First-principles data

EtOH adsorbate on bare InAs(110), non-dissociative adsorption, θ = 0.64 nm⁻² by HSE06-D3//r²SCAN+rVV10 (remark: the same calculation in r2SCAN+rVV10 missed its lab check) => Ead (negative values indicate attraction to the surface) -0.97 eV
HfSiO4 (space group I41/amd), Au interstitial by DD-RSH-CAM (remark: a further charge may be stable; a lower state may be missing; the carriers may be the host's own; this method missed its lab check) => maximum stable charge state 3 e, lower end of the stable charge-state range -1 e
ordered AlSb0.125As0.875 (space group F-43m), substitutional Be on the Al site, ordered alloy, 16e, local environment 3As+1Sb, average bond 2.49 Å by DD-RSH-CAM => d_min(Be–As), q = 0 2.28 Å, Δr(Be) from the lattice site, q = 0 0.09 Å, d_min(Be–As), q = -1 2.30 Å, Δr(Be) from the lattice site, q = -1 0.02 Å
a single C adatom on monolayer MoTe2 by r²SCAN+rVV10 (remark: not checked against measurements; one such structure, met by chance) => adsorption energy relative to the gas-phase atom after incorporation into or restructuring of the surface -4.955 eV
initially bare Mo(100), then modified (added S: 5.1 per nm²), recoil ejection of Mo from the surface, kick along the outward normal to the Mo atom, which has 9 Mo-Mo and 2 Mo-S bonds to the surface and lies 1.06 Å below the highest atom, 0.79 nm² cell at 0 K, one trajectory after a recoil of 7.681 eV by r²SCAN molecular dynamics => magnetization integrated over the atomic spheres of the Mo at 149.39 fs 4.39 Bohr magnetons, magnetization integrated over the atomic spheres of the Mo at 196.1 fs 4.53 Bohr magnetons, magnetization integrated over the atomic spheres of the Mo at 251.31 fs 4.56 Bohr magnetons
hexafluorobutadiene adsorbed on GaN(0001), with OH on three in four of the top Ga atoms and H2O on the rest, coverage 0.95 per nm², reacted: split into C4H2OF5 (with H2O from the surface, on O) and F (on Ga), 1 C-F bond opened by rev-vdW-DF2//r²SCAN+rVV10 (remark: not checked against measurements; the slab has an unscreened polarization field; the surface is metastable, as it has a lower form; other products may be lower) => ΔE_ads, reactive, from the gas phase (exothermic < 0) -2.48 eV
an As vacancy near the interface of HfO2 on In-terminated InAs(001), 5.0 Å into the InAs from interface 1, the upper cation-terminated (001) face of InAs against HfO2, at a site bonded to 4 In by HSE06 (remark: one site in one model; this method missed its lab check) => (+3/+1) charge transition level above the VBM of InAs 0.03 eV, CTL (+3/+1) depth below the InAs CBM 0.21 eV, +3/+1 trap level above the valence band edge of amorphous HfO2 2.55 eV, thermodynamic transition level (+3/+1), energy below the conduction band minimum of amorphous HfO2 3.00 eV
2L GaS (parallel, AbbA BccB → AbbA CaaC midpoint), ε_biaxial = +4%, registry given bottom first, anions in caps by r²SCAN+rVV10 (remark: not checked against measurements) => energy difference ΔE from the AbbA BccB stacking order 16.92 meV per unit cell, vertical distance between the nearest atomic planes of adjacent layers 3.249 Å
saddle point of the gas-phase RhCl3 + HN(CH3)2 → Rh(N(CH3)2)Cl2 + HCl protolysis step, singlet reaction channel by ωB97X-D3(BJ) => r(H–Cl) for the bond being formed 1.29 Å, Mayer bond index for the forming H-Cl bond 0.94
a-In-Ga-O (cation ratio In:Ga = 1:1), O atom (bonded to 1 In and 2 Ga at 1.83 to 2.17 Å), melt-quench model no. 6, without defects by LAK on r²SCAN geometries (remark: such values missed their lab check; a learned potential made the glass) => ¹⁷O quadrupole coupling constant (C_Q) 3.39 MHz
O interstitial in amorphous In-Ga-O (In:Ga = 3:1), site whose q = 0 relaxed structure is a peroxide, cation distances 2.04 Å (Ga) and 2.14 Å (In) for one O, 2.16, 2.32 and 2.40 Å (all In) for the other by r2SCAN (remark: a learned potential made the glass; not checked against measurements, and a related check on crystals missed; a single hole may be bound too weakly; one site in one model; includes a lasting rearrangement of the glass) => effective Hubbard correlation energy U of the defect -0.57 eV
H2S-covered zinc-blende ZnS(110) (one molecule per topmost Zn, degree of dissociation into SH and H equal to 1/3), band of the wag of SH2 bonded to Zn (mixed with the rock of SH2 bonded to Zn; the lower in wavenumber of 2 such; one mode per cell) at the reacting site after the step S-H* + SiMe3(NMe2) → S-SiMe3* + HNMe2, simulation cell of 1.2 nm² by r²SCAN+rVV10 (remark: the product may have lower forms) => fraction of the band's vibrational character from the assigned motion 71 %
amorphous In-Zn oxide (In:Zn = 5:1), O atom (bonded to 4 In; 2.45 Å from the defect) at interstitial H (charge -1; as H on metal; nearest metals Zn at 1.7 Å, In at 1.9 Å, In at 2.3 Å, In at 3.1 Å and In at 3.4 Å) by HSE06 on r²SCAN geometries (remark: such values missed their lab check; a learned potential made the glass; usually not the lowest form at this charge) => ¹⁷O quadrupole coupling constant (C_Q) 2.58 MHz
bilayer of GaSe-type Ga2SSe (S-Ga-Ga-Se from the bottom) on ZrS2 in AbC BccB stacking, sites labeled bottom to top, uppercase for anions and lowercase for cations, strained to the same lattice parameter by HSE06-D3(BJ) on r²SCAN+rVV10 geometries (remark: not checked against measurements; sensitive to the layer spacing, which this method didn't relax) => energy relative to AbC AbbA stacking 20.69 meV per unit cell
NbAl3 (space group I4/mmm), Au diffusion via vacancies, Al-site substitutional–vacancy pair, vacancy also on the Al site by r2SCAN (remark: not checked against measurements) => vacancy–solute binding energy, positive for attraction -0.15 eV
amorphous In-Ga-Zn-O (In:Ga:Zn = 1:4:1), O atom (bonded to 1 In and 2 Ga; 2.50 Å from the defect) at interstitial H (charge -1; as H on metal; nearest metals Ga at 1.5 Å, Ga at 2.6 Å, Ga at 2.6 Å, In at 2.9 Å and Zn at 3.2 Å) by r2SCAN (remark: not checked against measurements; a learned potential made the glass; usually not the lowest form at this charge; includes a lasting rearrangement of the glass; without the cell's charged background, about 0.2 eV higher per unit of positive charge; with the core hole its sign may differ) => O 1s binding energy shift without final-state effects, relative to the O average in the defect-free film -0.17 eV, initial-state ΔBE(O 1s) vs. the same atom without the defect 0.06 eV
diffusion of the pair of substitutional Si and a vacancy on Al sites in bulk CsCl-type RhAl by RPBE (remark: not checked against measurements) => migration barrier Em 2.07 eV
near-interface N dangling bond back-bonded to two Si for Si3N4 on polar GaN faces, 3.3 Å into the amorphous Si3N4 from interface 1, the Ga face, (0001), of GaN against Si3N4, total charge 0, reaction: N• + H2 → N-H + H by HSE06 (remark: one path at one site in one model; not checked against measurements) => Ea,fwd 0.24 eV, barrier height for the reverse reaction 0.81 eV, energy difference between final and initial states, E_f − Ei -0.57 eV
a single Co adatom at an A step (with a square microfacet) of Pt(111) by RPBE (remark: the same calculation in r2SCAN+rVV10 missed its lab check on barriers) => hopping activation energy on the upper side of the step, on the terrace 0.184 eV, barrier to adatom hopping along the ascending step edge, on the lower terrace side 0.687 eV, descent saddle-point energy for the hop mechanism, relative to the upper-edge adsorption site 0.387 eV, excess energy of the hop-down transition state over the terrace-hop transition state 0.070 eV, activation energy for step descent via the exchange mechanism, starting at the upper edge 0.298 eV, ES barrier for descent by exchange, E_saddle(step) − E_saddle(terrace) -0.018 eV
AlN (wurtzite), Zn content 8.33% and Ti content 8.33% of cation sites, uniform switching path through layered-hexagonal, (0001) film, ε_biax = 0%, one quasirandom Al40Zn4Ti4N48 cell by HSE06 on r²SCAN+rVV10 geometries => computed energy band gap (at the transition state) 2.33 eV
α-Al2O3 (space group R-3c), complex formed by substitutional N on the O site and substitutional Zr on the Al site, charge -1, spin 1/2, about C1 symmetry, nucleus: Zr with 1 N at 2.06 Å and 5 O at 2.07 to 2.22 Å, part of the defect and with the most spin by PBEsol on HSE06 geometries (remark: not checked against measurements; the sign means little, as η is near 1) => ⁹¹Zr quadrupole coupling constant CQ -21.3 MHz
amorphous Ga2O3 (a-Ga2O3), O atom (bonded to 3 Ga; 3.42 Å from the defect) at interstitial H (charge -1; as a hydroxyl; nearest metals Ga at 2.4 Å, Ga at 2.4 Å, Ga at 2.5 Å, Ga at 3.0 Å and Ga at 3.2 Å) by HSE06 on r²SCAN geometries (remark: such values missed their lab check; a learned potential made the glass; metals trap two of the electrons) => ¹⁷O quadrupole coupling constant (C_Q) 5.14 MHz
HfO2:In (Pca2₁, 6.25% cation-site substitution, 1.56% of O sites vacant for charge balance), (111) film, 0% biaxial strain, Hf30In2O63 SQS cell, homogeneous polarization switching with polar and spacer layers interchanged by LDA (remark: not checked against measurements) => end-point energy difference of the switching path (final minus initial) at fixed dopant arrangement 10.1 meV per formula unit, ferroelectric polarization Ps along c, half of the total reversal 2P_s 52.8 μC/cm2
overall reaction Hf(N(CH3)2)4(g) + 4 SiH2I2(g) → HfSi2(s) + 2 SiI4(g) + 4 CH3NCH2(g) + 6 H2(g) by RPBE//rev-vdW-DF2 (remark: this method missed its lab check, putting depositions too far uphill) => reaction energy (electronic) 4.42 eV, Gibbs free energy of reaction at 200 °C and 1 bar partial pressure of each gas -0.28 eV, Gibbs free energy of reaction at 300 °C and 1 bar partial pressure of each gas -1.10 eV, Gibbs free energy of reaction at 400 °C and 1 bar partial pressure of each gas -1.93 eV